Relaxed structures from a DFT study of interstitial H near the interface of Hf0.5Zr0.5O2/SiO2 on Si(001)

They can include metastable forms and reference structures, such as a clean host or a free molecule. Learned potentials proposed many of the starting structures, and made any amorphous part.

A periodic cell (H5Hf17O130Si122Zr16, charge +1), relaxed in r2SCAN:
290
Lattice="10.8885 0 0 0 10.8885 0 1.0861 -0.355 38.0228" pbc="T T T"
O 2.858 2.732 0.087
O 8.326 8.1 0.177
Si 4.032 3.864 0.259
Si 9.46 9.265 0.288
Si 1.606 1.73 0.409
Si 2.012 7.051 0.399
Si 4.112 9.38 0.4
Si 7.21 6.962 0.503
Si 7.517 1.801 0.588
Si 9.193 3.578 0.595
Si 2.846 0.054 1.598
Si 5.678 2.799 1.64
Si 0.252 8.155 1.552
Si 8.494 0.023 1.727
Si 3.048 5.463 1.72
Si 5.645 8.2 1.732
Si 0.12 2.771 1.839
Si 8.33 5.386 1.794
Si 4.285 1.388 2.963
Si 9.8 6.798 2.999
Si 1.55 9.542 2.992
Si 7.044 9.575 3.046
Si 6.941 4.111 3.15
Si 1.577 4.161 3.064
Si 4.364 6.808 3.123
Si 9.807 1.303 3.188
Si 5.646 0.04 4.374
Si 2.947 2.747 4.368
Si 8.369 2.716 4.428
Si 0.237 5.499 4.435
Si 2.935 8.199 4.374
Si 8.422 8.175 4.365
Si 0.283 -0.039 4.487
Si 5.671 5.479 4.529
Si 1.63 1.384 5.783
Si 7.004 1.375 5.769
Si 4.274 4.093 5.791
Si 9.754 4.101 5.764
Si 7.081 6.847 5.801
Si 1.593 6.859 5.771
Si 9.759 9.511 5.784
Si 4.306 9.554 5.752
Si 8.39 0.014 7.099
Si 0.238 2.744 7.121
Si 5.662 2.743 7.125
Si 2.939 5.49 7.122
Si 5.687 8.208 7.127
Si 2.978 0.031 7.15
Si 8.42 5.463 7.155
Si 0.234 8.175 7.151
Si 4.344 1.391 8.512
Si 9.743 1.378 8.466
Si 1.59 4.133 8.473
Si 7.024 4.097 8.485
Si 4.322 6.829 8.484
Si 9.777 6.823 8.523
Si 1.598 9.545 8.491
Si 7.058 9.565 8.487
Si 11.088 0 9.819
Si 8.372 2.725 9.84
Si 2.985 2.804 9.815
Si 5.68 5.466 9.849
Si 5.729 0.04 9.857
Si 11.134 5.462 9.87
Si 2.984 8.205 9.852
Si 8.403 8.201 9.855
Si 1.596 1.408 11.058
Si 9.714 4.106 11.174
Si 1.619 6.841 11.207
Si 7.029 6.843 11.198
Si 4.394 9.558 11.196
Si 7.057 1.375 11.279
Si 4.346 4.12 11.253
Si 9.736 9.557 11.252
Si 3.017 0.132 12.388
Si 11.085 2.679 12.414
Si 8.386 5.5 12.548
Si 5.705 2.752 12.643
Si 3.001 5.53 12.588
Si 5.731 8.194 12.622
Si 11.143 8.198 12.562
Si 8.364 -0.021 12.687
Si 1.546 4.073 13.687
Si 1.719 9.634 13.702
Si 9.82 1.345 13.916
Si 4.312 1.356 13.947
Si 9.772 6.844 13.928
Si 7.059 4.155 13.981
Si 4.316 6.907 14.03
Si 7.045 9.5 14.154
Si 0.609 0.202 15.126
Si 2.63 2.568 15.059
Si 8.754 3.009 15.149
Si 10.967 5.207 15.074
Si 3.341 8.769 15.144
Si 5.13 10.419 15.223
Si 5.912 5.76 15.316
Si 8.282 7.861 15.468
O 1.6 1.414 15.605
O 9.865 4.113 15.668
O 7.095 6.786 15.79
H 0.839 5.816 16.19
O 2.97 3.463 16.381
O 8.133 2.271 16.466
O 11.256 10.225 16.509
H 5.385 -0.071 16.639
O 2.546 8.586 16.599
O 5.218 5.326 16.73
O 8.972 8.098 16.958
Si 1.365 9.327 17.436
Si 2.558 3.447 17.942
Si 7.892 2.713 17.995
O 6.445 3.444 18.067
O 1.062 4.046 18.208
Si 5.326 4.604 18.157
O 10.048 5.952 18.152
Si 9.866 7.554 18.203
O 11.332 8.231 18.178
O 2.649 1.92 18.438
O 9.214 3.518 18.484
O 3.816 4.222 18.644
O 2.098 10.229 18.564
Si 10.478 4.511 18.777
O 7.691 1.399 18.881
O 5.92 5.561 19.335
Si 2.087 0.742 19.357
O 9.165 7.96 19.64
O 11.431 1.144 19.723
O 6.673 10.141 19.955
Si 7.598 0.575 20.241
O 10.595 4.622 20.378
O 9.151 0.158 20.597
O 2.961 0.621 20.71
Si 6.299 5.199 20.865
Si 10.495 0.946 21.004
O 7.732 4.571 21.218
Si 9.252 8.054 21.245
Hf 5.986 8.829 21.204
O 7.021 1.391 21.514
O 5.194 4.163 21.497
O 6.243 6.7 21.535
O 10.128 2.304 21.84
O 3.28 5.862 21.888
O 7.822 8.569 21.949
O 10.296 9.003 21.941
Zr 9.58 4.377 22.028
O 9.303 6.61 22
O 4.149 8.373 22.031
O 11.44 0.317 22.212
O 2.739 3.258 22.232
Si 3.848 4.413 22.315
O 1.575 7.788 22.384
Hf 2.736 1.134 22.601
Si 3.053 7.301 22.552
O 5.761 10.154 22.655
O 11.224 4.882 23.282
Zr 7.546 6.801 23.26
Zr 0.753 9.39 23.311
Hf 6.855 0.869 23.419
O 2.715 10.148 23.535
O 8.651 0.31 23.753
O 4.34 1.446 23.81
O 1.391 1.944 23.825
O 8.777 2.996 23.759
O 6.395 5.18 23.78
Hf 10.232 1.592 23.916
O 3.883 4.521 23.998
O 8.817 5.422 24.079
Zr 4.572 9.339 24.141
O 3.42 7.321 24.218
O 5.936 7.749 24.248
Hf 1.762 3.87 24.291
H 8.825 8.851 24.619
Zr 10.584 6.215 24.799
O 8.767 7.893 24.789
O 10.892 -0.203 24.892
O 6.564 2.246 24.887
O 11.543 8.021 24.925
Zr 7.588 4.022 25.045
Hf 5.043 6.034 25.065
O 6.065 10.454 25.148
O 10.973 3.198 25.43
O 1.507 5.64 25.546
Zr 4.576 2.464 25.555
O 2.691 3.061 25.977
O 5.523 4.223 26.082
Hf 2.246 7.508 26.197
O 3.722 9.196 26.158
O 6.917 6.19 26.256
O 9.773 6.054 26.616
O 3.908 6.349 26.696
O 8.593 9.779 26.706
Hf 8.349 7.615 26.93
Hf 10.573 10.449 26.857
O 7.926 3.695 27.025
Zr 6.626 10.454 27.034
O 1.625 0.806 27.062
O 4.706 1.073 27.098
O 9.987 1.458 27.131
Hf 0.924 2.718 27.201
O 1.341 9.174 27.184
Zr 3.11 10.528 27.547
O 6.575 8.521 27.617
Zr 6.517 4.945 27.944
O 7.203 1.139 28.189
O 1.879 6.889 28.185
O 9.931 7.888 28.192
O 10.357 3.907 28.29
Hf 8.864 2.486 28.43
O 2.199 3.76 28.432
O 4.841 3.73 28.49
Zr 3.303 5.459 28.586
O 8.013 6.187 28.642
Hf 9.943 5.813 28.877
O 5.2 6.32 29.041
O 5.093 10.186 29.019
O 10.536 10.336 28.975
Zr 5.574 2.047 29.136
Zr 11.596 8.497 29.198
O 2.525 9.721 29.362
O 0.848 1.858 29.499
O 7.245 3.471 29.46
Hf 5.778 8.178 29.468
O 3.738 1.412 29.813
O 9.149 1.842 30.341
Hf 2.314 2.903 30.293
O 11.037 6.827 30.265
O 2.921 5.056 30.476
O 7.401 8.251 30.46
Zr 10.802 0.461 30.712
Hf 3.715 10.391 30.722
O 9.512 4.633 30.823
O 4.606 8.608 31.076
O 11.472 9.313 31.105
O 5.778 2.447 31.248
Zr 7.876 3.206 31.495
O 1.977 0.792 31.646
O 1.022 3.643 31.722
Si 10.543 4.45 32.049
Si 7.673 8.394 32.049
O 7.023 4.917 32.146
O 3.454 3.274 32.153
O 2.398 7.172 32.318
Hf 11.079 7.785 32.333
O 9.098 7.773 32.364
O 7.441 9.951 32.399
O 9.828 0.216 32.467
Si 4.809 2.518 32.567
Zr 2.497 5.127 32.584
O 7.665 1.691 32.745
O 4.259 0.986 32.841
O 11.204 5.734 32.762
O 3.125 9.767 32.784
O 6.461 7.573 32.851
Si 8.335 0.26 33.065
Si 2.7 0.415 33.077
O 9.715 3.53 33.136
O 4.707 5.91 33.07
Hf 4.032 7.902 33.096
Si 6.36 5.919 33.196
O 5.412 3.228 33.894
O 11.168 8.71 34.062
O 1.903 0.761 34.387
O 2.422 5.199 34.535
O 7.177 5.811 34.595
O 8.168 0.04 34.67
Si 9.945 3.402 34.81
O 3.379 7.61 34.928
O 11.478 2.855 35.126
O 8.745 2.48 35.334
O 9.615 4.887 35.339
O 9.24 7.447 35.342
O 3.454 2.525 35.359
Si 1.927 1.942 35.525
Si 5.08 2.784 35.456
Si 10.726 8.131 35.499
O 6.15 1.554 35.641
Si 8.473 6.037 35.574
Si 2.413 6.445 35.576
Si 7.762 1.227 35.69
O 11.792 6.962 35.84
O 5.41 3.83 36.657
O 10.802 9.234 36.706
O 1.861 1.257 36.982
O 2.858 5.881 37.021
O 7.863 5.97 37.07
O 8.14 0.777 37.175
H 5.84 9.584 37.201
H 10.745 3.636 37.277
O 4.113 7.888 37.946

A periodic cell (H5Hf17O130Si122Zr16, charge +1), relaxed in r2SCAN:
290
Lattice="10.8885 0 0 0 10.8885 0 1.0861 -0.355 38.0228" pbc="T T T"
O 2.86 2.731 0.091
O 8.329 8.102 0.175
Si 4.032 3.864 0.267
Si 9.461 9.268 0.286
Si 1.608 1.729 0.415
Si 2.016 7.054 0.394
Si 4.116 9.384 0.405
Si 7.213 6.963 0.504
Si 7.518 1.803 0.594
Si 9.194 3.578 0.601
Si 0.254 8.155 1.549
Si 2.848 0.054 1.604
Si 5.678 2.799 1.647
Si 8.495 0.023 1.729
Si 3.045 5.465 1.721
Si 5.647 8.198 1.735
Si 0.121 2.77 1.844
Si 8.33 5.387 1.797
Si 4.285 1.387 2.969
Si 9.802 6.799 3
Si 1.55 9.54 2.995
Si 7.045 9.573 3.049
Si 1.576 4.161 3.068
Si 4.364 6.807 3.125
Si 9.807 1.302 3.192
Si 6.941 4.112 3.155
Si 5.646 0.038 4.378
Si 2.946 2.746 4.373
Si 8.368 2.714 4.432
Si 0.236 5.498 4.439
Si 2.934 8.197 4.378
Si 8.422 8.173 4.369
Si 0.281 -0.042 4.491
Si 5.668 5.477 4.533
Si 1.629 1.382 5.787
Si 7.003 1.372 5.774
Si 4.272 4.09 5.796
Si 9.752 4.099 5.768
Si 7.08 6.845 5.804
Si 1.592 6.856 5.776
Si 9.758 9.508 5.789
Si 4.304 9.552 5.757
Si 8.388 0.011 7.104
Si 0.235 2.74 7.125
Si 5.659 2.739 7.131
Si 2.936 5.487 7.127
Si 5.685 8.204 7.131
Si 2.976 0.028 7.155
Si 8.418 5.46 7.159
Si 0.232 8.172 7.156
Si 4.341 1.387 8.518
Si 9.741 1.374 8.471
Si 1.587 4.129 8.479
Si 7.022 4.093 8.49
Si 4.32 6.824 8.489
Si 9.774 6.819 8.528
Si 1.596 9.541 8.495
Si 7.055 9.561 8.492
Si 11.085 -0.005 9.824
Si 8.37 2.72 9.845
Si 2.981 2.799 9.821
Si 5.726 0.035 9.863
Si 5.676 5.46 9.854
Si 11.13 5.457 9.876
Si 2.981 8.199 9.856
Si 8.399 8.196 9.861
Si 1.591 1.402 11.065
Si 9.711 4.1 11.181
Si 1.616 6.835 11.212
Si 7.025 6.837 11.204
Si 4.39 9.551 11.201
Si 7.053 1.37 11.285
Si 4.343 4.114 11.259
Si 9.732 9.553 11.258
Si 3.012 0.124 12.393
Si 11.081 2.672 12.423
Si 5.701 2.745 12.65
Si 2.996 5.523 12.593
Si 8.38 5.491 12.555
Si 5.725 8.187 12.629
Si 11.139 8.193 12.566
Si 8.36 -0.026 12.694
Si 1.544 4.064 13.695
Si 1.713 9.629 13.709
Si 9.813 1.34 13.927
Si 9.769 6.836 13.93
Si 4.308 1.346 13.951
Si 7.051 4.149 13.991
Si 4.308 6.9 14.037
Si 7.038 9.494 14.158
Si 0.604 0.197 15.135
Si 2.63 2.558 15.067
Si 10.965 5.202 15.078
Si 8.748 3.005 15.161
Si 3.33 8.76 15.153
Si 5.122 10.409 15.231
Si 5.903 5.755 15.327
Si 8.278 7.854 15.465
O 1.596 1.408 15.615
O 9.863 4.108 15.673
O 7.092 6.779 15.787
H 0.845 5.811 16.188
O 2.987 3.446 16.389
O 8.127 2.275 16.482
O 11.248 10.218 16.516
H 5.38 -0.078 16.645
O 2.527 8.57 16.603
O 5.214 5.337 16.748
O 8.968 8.088 16.953
Si 1.353 9.316 17.445
Si 7.899 2.72 18.014
Si 2.575 3.433 17.951
O 6.473 3.486 18.093
O 10.058 5.933 18.12
O 1.079 4.032 18.21
Si 5.332 4.625 18.181
Si 9.855 7.532 18.198
O 11.312 8.23 18.194
O 2.666 1.907 18.451
O 9.242 3.494 18.498
O 2.095 10.219 18.565
O 3.827 4.212 18.658
Si 10.495 4.506 18.77
O 7.673 1.407 18.896
Si 2.098 0.727 19.364
O 5.897 5.594 19.363
O 9.129 7.892 19.632
O 11.447 1.141 19.737
O 6.694 10.128 19.968
Si 7.605 0.57 20.25
O 10.614 4.648 20.369
O 9.162 0.159 20.591
O 2.961 0.596 20.722
Si 6.324 5.221 20.882
Si 10.502 0.941 21.008
O 7.757 4.555 21.158
Si 9.277 8.028 21.233
Hf 6.041 8.816 21.237
O 7.061 1.376 21.541
O 5.236 4.164 21.522
O 6.298 6.707 21.572
O 10.134 2.302 21.843
O 10.38 8.989 21.806
O 3.316 5.853 21.9
Zr 9.576 4.363 21.997
O 9.337 6.603 22.031
O 7.882 8.575 21.974
O 4.187 8.372 22.051
O 11.415 0.316 22.244
O 2.759 3.249 22.219
Si 3.874 4.396 22.315
O 1.61 7.78 22.368
Hf 2.725 1.116 22.609
Si 3.084 7.296 22.551
O 5.806 10.162 22.675
O 11.235 4.88 23.255
Zr 0.732 9.345 23.29
Zr 7.635 6.838 23.351
Hf 6.912 0.883 23.454
O 2.699 10.128 23.536
O 8.65 2.837 23.728
O 4.32 1.438 23.819
O 1.392 1.958 23.821
O 6.423 5.199 23.805
O 8.66 0.22 23.91
Hf 10.242 1.576 23.923
O 3.897 4.492 24.005
O 8.843 5.269 24.014
Zr 4.584 9.348 24.127
O 3.433 7.311 24.221
Hf 1.755 3.886 24.263
O 5.951 7.765 24.282
Zr 10.529 6.191 24.788
O 8.855 7.691 24.818
O 10.954 -0.188 24.892
O 11.561 7.996 24.904
O 6.525 2.201 24.956
Zr 7.569 3.966 25.031
Hf 5.056 6.039 25.057
O 6.057 10.469 25.147
O 10.931 3.188 25.395
H 8.581 10.138 25.418
Zr 4.536 2.49 25.538
O 1.491 5.628 25.543
O 2.652 3.07 25.979
O 5.52 4.219 26.082
Hf 2.241 7.471 26.165
O 3.783 9.202 26.175
O 6.882 6.205 26.282
O 8.589 9.915 26.396
O 9.78 5.979 26.643
O 3.898 6.331 26.689
Hf 8.371 7.594 26.768
Hf 10.681 10.478 26.844
O 7.916 3.689 27.023
O 1.609 0.812 27.071
O 4.673 1.079 27.094
O 9.993 1.463 27.123
Zr 6.42 10.513 27.062
Hf 0.902 2.739 27.182
O 1.393 9.175 27.167
O 6.731 8.607 27.645
Zr 3.1 10.496 27.552
Zr 6.519 4.958 27.943
O 9.926 7.964 28.059
O 7.173 1.128 28.189
O 1.845 6.877 28.168
O 10.346 3.887 28.296
Hf 8.854 2.472 28.417
O 2.187 3.761 28.433
O 4.83 3.75 28.503
Zr 3.284 5.467 28.578
O 8.01 6.179 28.645
Hf 9.925 5.818 28.81
O 5.033 10.133 28.905
O 10.51 10.347 28.949
O 5.195 6.346 29.021
Zr 5.577 2.091 29.162
Zr 11.557 8.499 29.17
Hf 5.823 8.178 29.433
O 2.488 9.716 29.374
O 0.854 1.849 29.508
O 7.243 3.472 29.463
O 3.76 1.401 29.832
O 10.965 6.857 30.222
O 9.136 1.823 30.327
Hf 2.315 2.901 30.293
O 2.917 5.061 30.47
O 7.414 8.246 30.477
Zr 10.789 0.463 30.705
Hf 3.685 10.384 30.721
O 9.515 4.609 30.82
O 4.649 8.647 31.054
O 11.437 9.317 31.085
O 5.784 2.46 31.262
Zr 7.889 3.217 31.498
O 1.98 0.789 31.65
O 1.031 3.638 31.722
Si 10.55 4.446 32.04
O 3.46 3.281 32.149
O 7.029 4.925 32.147
Si 7.673 8.399 32.064
O 2.409 7.184 32.291
Hf 11.068 7.793 32.324
O 9.093 7.773 32.395
O 7.45 9.96 32.405
O 9.837 0.232 32.474
Si 4.81 2.526 32.579
Zr 2.504 5.137 32.574
O 7.675 1.703 32.749
O 11.213 5.743 32.729
O 3.127 9.771 32.769
O 4.26 0.996 32.861
O 6.454 7.582 32.863
Si 8.343 0.271 33.07
Si 2.705 0.42 33.082
O 9.728 3.536 33.141
O 4.71 5.911 33.059
Hf 4.047 7.906 33.076
Si 6.364 5.923 33.199
O 5.412 3.241 33.903
O 11.172 8.712 34.053
O 1.907 0.758 34.393
O 2.422 5.212 34.525
O 7.184 5.815 34.595
O 8.174 0.049 34.674
Si 9.953 3.407 34.815
O 3.392 7.618 34.907
O 11.485 2.856 35.131
O 8.75 2.489 35.338
O 9.625 4.894 35.339
O 9.247 7.451 35.343
O 3.456 2.528 35.364
Si 1.931 1.94 35.53
Si 5.081 2.789 35.464
Si 10.732 8.139 35.495
O 6.155 1.561 35.643
Si 8.48 6.041 35.574
Si 2.424 6.458 35.566
Si 7.766 1.236 35.695
O 11.806 6.976 35.836
O 5.411 3.834 36.666
O 10.803 9.24 36.703
O 1.864 1.254 36.987
O 2.872 5.892 37.009
O 7.868 5.973 37.07
O 8.142 0.783 37.178
H 5.845 9.592 37.208
H 10.744 3.636 37.281
O 4.116 7.894 37.946

A periodic cell (H5Hf17O130Si122Zr16, net moment 1 μB), relaxed in r2SCAN:
290
Lattice="10.8885 0 0 0 10.8885 0 1.0861 -0.355 38.0228" pbc="T T T"
O 2.853 2.745 0.155
O 8.323 8.121 0.206
Si 4.035 3.869 0.287
Si 9.462 9.282 0.27
Si 1.596 1.744 0.438
Si 2.016 7.069 0.399
Si 4.117 9.406 0.423
Si 7.205 6.979 0.503
Si 7.518 1.808 0.578
Si 9.193 3.591 0.607
Si 0.251 8.17 1.549
Si 2.842 0.069 1.622
Si 8.498 0.037 1.726
Si 5.684 2.801 1.654
Si 3.045 5.48 1.731
Si 5.646 8.213 1.748
Si 8.323 5.399 1.8
Si 0.111 2.786 1.867
Si 4.286 1.399 2.981
Si 9.797 6.813 3.002
Si 1.544 9.55 3.004
Si 1.575 4.179 3.079
Si 4.359 6.823 3.136
Si 7.047 9.591 3.054
Si 9.797 1.313 3.204
Si 6.941 4.121 3.161
Si 5.645 0.049 4.388
Si 8.363 2.727 4.444
Si 2.945 2.76 4.382
Si 0.231 5.514 4.446
Si 2.928 8.21 4.389
Si 8.42 8.187 4.374
Si 0.277 -0.029 4.498
Si 5.666 5.488 4.538
Si 1.624 1.394 5.794
Si 6.997 1.386 5.786
Si 4.27 4.104 5.805
Si 9.749 4.114 5.777
Si 1.586 6.87 5.787
Si 7.076 6.858 5.81
Si 9.754 9.522 5.798
Si 4.301 9.564 5.766
Si 8.384 0.025 7.115
Si 0.232 2.754 7.134
Si 5.655 2.754 7.142
Si 2.933 5.5 7.136
Si 5.68 8.215 7.14
Si 2.97 0.04 7.164
Si 8.413 5.474 7.168
Si 0.227 8.186 7.167
Si 4.335 1.401 8.526
Si 9.735 1.39 8.482
Si 1.584 4.143 8.487
Si 7.018 4.108 8.502
Si 4.315 6.835 8.5
Si 9.767 6.835 8.538
Si 1.59 9.554 8.508
Si 7.05 9.573 8.499
Si 11.077 0.009 9.835
Si 2.977 2.814 9.831
Si 5.721 0.048 9.866
Si 8.367 2.737 9.861
Si 5.673 5.473 9.869
Si 11.125 5.471 9.881
Si 2.973 8.207 9.867
Si 8.39 8.209 9.874
Si 1.585 1.418 11.071
Si 9.71 4.123 11.195
Si 1.606 6.843 11.225
Si 7.019 6.849 11.223
Si 4.388 9.562 11.202
Si 7.044 1.383 11.292
Si 4.339 4.126 11.273
Si 9.722 9.568 11.27
Si 3.01 0.134 12.387
Si 11.081 2.694 12.431
Si 2.989 5.53 12.608
Si 8.381 5.512 12.579
Si 5.713 8.203 12.642
Si 11.127 8.204 12.576
Si 8.344 -0.01 12.705
Si 5.697 2.754 12.665
Si 1.547 4.067 13.723
Si 1.706 9.645 13.698
Si 9.8 1.368 13.921
Si 4.295 1.346 13.954
Si 7.054 4.156 14.006
Si 4.293 6.917 14.047
Si 9.76 6.868 13.965
Si 7.02 9.511 14.177
Si 0.576 0.207 15.112
Si 2.625 2.541 15.092
Si 10.972 5.228 15.088
Si 8.758 3.024 15.188
Si 3.294 8.769 15.169
Si 5.096 10.414 15.249
Si 5.897 5.766 15.319
Si 8.256 7.888 15.507
O 1.579 1.396 15.632
O 9.874 4.132 15.69
O 7.08 6.793 15.783
H 0.868 5.844 16.182
O 3.039 3.386 16.418
O 8.178 2.289 16.522
O 11.159 10.192 16.452
O 2.453 8.574 16.596
H 5.356 -0.059 16.658
O 5.211 5.326 16.727
O 8.88 8.142 17.02
Si 1.27 9.337 17.421
Si 2.606 3.444 17.977
O 10.016 5.972 18.037
Si 7.932 2.743 18.052
O 6.504 3.509 18.092
O 1.097 4.069 18.124
Si 5.363 4.653 18.177
Si 9.791 7.563 18.245
O 11.239 8.277 18.214
O 9.278 3.526 18.541
O 1.995 10.301 18.482
O 2.664 1.95 18.557
O 3.857 4.247 18.657
Si 10.53 4.572 18.692
O 7.691 1.435 18.937
O 5.968 5.654 19.304
Si 2.049 0.733 19.396
O 9.105 7.849 19.719
O 11.417 1.206 19.798
O 6.698 10.166 20.069
Si 7.575 0.632 20.317
O 10.755 4.84 20.265
O 9.124 0.303 20.743
O 2.912 0.414 20.715
Si 6.393 5.297 20.832
Si 10.494 1.067 21.099
O 7.856 4.685 21.122
Si 9.253 8.084 21.324
Hf 6.02 8.887 21.383
O 5.317 4.264 21.471
O 6.343 6.768 21.541
O 6.952 1.45 21.558
O 3.005 3.062 21.724
O 3.211 5.788 21.663
O 10.353 9.109 21.778
O 10.148 2.467 21.903
Zr 9.748 4.532 21.882
O 4.152 8.306 21.973
Si 3.847 4.354 22.11
O 7.88 8.616 22.107
O 9.41 6.684 22.17
O 1.608 7.841 22.212
O 11.396 0.421 22.315
Si 3.035 7.205 22.404
Hf 2.88 1.189 22.534
O 5.637 10.203 22.815
O 11.278 4.86 23.279
Zr 0.756 9.329 23.253
Zr 7.557 6.705 23.372
Hf 6.609 1.103 23.468
O 2.658 10.188 23.586
O 4.529 1.603 23.704
O 1.585 2.133 23.71
O 3.754 4.471 23.794
O 6.376 5.128 23.836
O 8.8 4.994 23.935
Hf 10.477 1.677 24.009
O 8.486 2.169 23.957
O 3.338 7.126 24.065
O 5.88 7.709 24.235
Zr 4.391 9.177 24.192
H 8.022 9.694 24.297
Hf 1.812 4.001 24.466
O 7.576 10.503 24.577
O 10.652 -0.166 24.764
Zr 10.328 6.13 24.81
O 11.455 7.899 24.765
O 8.655 7.549 24.88
Zr 7.454 3.674 24.97
Hf 4.982 5.952 25.057
O 10.972 3.046 25.431
O 6.576 1.679 25.591
O 4.915 10.582 25.64
Zr 4.552 2.269 25.713
O 1.223 5.516 25.677
O 2.68 3.027 26.041
O 5.485 4.037 25.964
O 3.542 8.684 26.084
Hf 2.062 7.311 26.201
O 6.639 6.261 26.396
Zr 6.871 -0.214 26.602
O 3.668 5.976 26.568
O 9.661 5.974 26.669
O 8.7 9.644 26.709
O 1.611 0.695 26.839
Hf 10.563 10.396 26.836
Hf 8.255 7.571 26.931
O 7.868 3.674 26.996
O 1.222 9.064 27.051
O 9.991 1.398 27.177
Zr 3.161 10.4 27.157
Hf 0.954 2.627 27.326
O 4.423 1.223 27.499
O 6.476 8.831 27.561
Zr 6.483 4.902 27.967
O 7.207 1.045 28.165
O 1.892 6.863 28.214
O 9.922 7.805 28.209
O 10.336 3.856 28.288
Hf 8.802 2.451 28.403
O 2.188 3.771 28.472
O 4.864 3.763 28.605
Zr 3.375 5.46 28.637
O 7.971 6.13 28.682
Hf 9.906 5.784 28.896
O 5.169 6.482 28.918
O 10.592 10.29 28.942
O 2.751 9.675 29.024
Zr 11.643 8.452 29.125
Zr 5.535 1.875 29.23
O 0.949 1.789 29.416
Hf 5.766 8.384 29.424
O 7.245 3.378 29.485
O 5.322 10.483 29.629
O 3.717 1.494 30.085
O 9.228 1.832 30.318
Hf 2.329 2.94 30.336
O 11.04 6.841 30.272
O 7.374 8.249 30.431
O 2.91 5.065 30.523
Zr 10.834 0.455 30.669
Hf 3.595 10.359 30.671
O 9.499 4.641 30.842
O 4.457 8.512 31.017
O 11.73 9.317 31.02
O 5.795 2.483 31.342
Zr 7.868 3.195 31.484
O 1.911 0.821 31.725
O 0.995 3.655 31.738
Si 7.677 8.393 32.011
Si 10.529 4.478 32.068
O 3.438 3.32 32.227
O 7.045 4.911 32.168
O 9.133 7.827 32.295
Hf 11.123 7.818 32.266
O 9.837 0.08 32.395
O 2.377 7.184 32.355
O 7.417 9.931 32.425
Si 4.793 2.552 32.622
Zr 2.477 5.147 32.605
O 7.757 1.674 32.739
O 11.184 5.772 32.771
O 6.478 7.565 32.825
O 3.16 9.8 32.815
Si 8.365 0.217 33.04
O 4.234 1.06 32.996
Hf 4.045 7.924 33.047
Si 2.705 0.44 33.115
O 4.711 5.922 33.08
O 9.727 3.559 33.175
Si 6.361 5.921 33.191
O 5.42 3.275 33.946
O 11.177 8.707 34.036
O 1.899 0.754 34.442
O 2.413 5.208 34.567
O 7.182 5.832 34.601
O 8.221 0.046 34.664
Si 9.957 3.422 34.83
O 3.402 7.629 34.919
O 11.486 2.87 35.17
O 9.251 7.459 35.348
O 3.463 2.531 35.433
O 8.763 2.495 35.365
O 9.62 4.899 35.386
Si 5.092 2.786 35.479
Si 10.74 8.144 35.474
Si 1.934 1.947 35.551
Si 8.475 6.053 35.572
Si 2.434 6.479 35.567
Si 7.786 1.229 35.675
O 6.173 1.558 35.653
O 11.816 7.001 35.867
O 5.427 3.818 36.701
O 10.79 9.25 36.695
O 1.851 1.274 37.024
O 2.877 5.912 37.025
O 7.856 6.002 37.075
O 8.151 0.775 37.173
H 5.85 9.619 37.232
H 10.772 3.661 37.305
O 4.118 7.916 37.976
